Calculated properties

Ba2MgAu4Al3 in P-4m2 by r²SCAN → mean Bader atomic volume of barium 25.8 Å3, mean Bader atomic volume of magnesium 7.5 Å3, mean Bader atomic volume of gold 34.5 Å3, mean Bader atomic volume of aluminum 11.9 Å3
Cu2ZrTeSe2 in C2/m by r2SCAN shifted to the HSE06 gap → RI (long-wavelength limit) 3.48, clamped-ion dielectric permittivity ε(∞) 12.1, refractive index at 589 nm 3.73, long-wavelength birefringence 0.386, double refraction for 589 nm light 0.553, direct optical absorption onset E_onset at 1 μm⁻¹ 0.85 eV